DFT results

Cd4SnSiO8 in I-4, +1.5% uniaxial strain along [001] by RPBE → volume 16 Å^3/atom
CdHgIn2Al2O8 in #6, (001)-plane biaxial strain: -2.4%, cell clamped out of plane by PET-OMAD-S (machine-learned potential) → ΔE vs. the undeformed cell 15.37 meV atom⁻¹, direction-averaged in-plane stress σip (positive for tension) -8.779 GPa
Pt4Zn3Ga3 in #10 by PET-OMAD-S (machine-learned potential) → heat of formation -0.5 eV atom⁻¹
MnGeO3 in #161, under 5 GPa by r2SCAN meta-GGA (remark: not the ground state) → volume strain εV -2.290 %
K5NaTe3 in #189 by HSE03 → calculated minimum direct energy gap 1.617 eV
CoAl in #194, moments aligned ferromagnetically by r2SCAN meta-GGA (remark: doubtful) → heat of formation -0.2 eV atom⁻¹ [measured: CoAl (ξ): formation enthalpy = -110 kJ/mol]
InGaSSe, sheet by DFT-LDA → CBM depth below vacuum 4.6 eV
LiTiO3 in #99 by MACE-MPA-0 (machine-learned potential) → minimum optical phonon frequency ω_min at the Γ point (imaginary modes negative) 175.3 cm⁻¹
Ti7Nb2 in #187, uniaxially strained by +0.8% along [0001] by PET-OMat-S (machine-learned potential) → ΔE vs. the undeformed cell 0.788 meV atom⁻¹, axial stress under uniaxial loading (tensile positive) 1.802 GPa
ZrP2S6 in #43 by DFT (PBEsol) → volume 27 Å^3/atom
TiNbVN3 in #156 by DFT (PBE) → volume 10 Å^3/atom
YAl3N4 in #215 by rVV10 → volume 13 Å^3/atom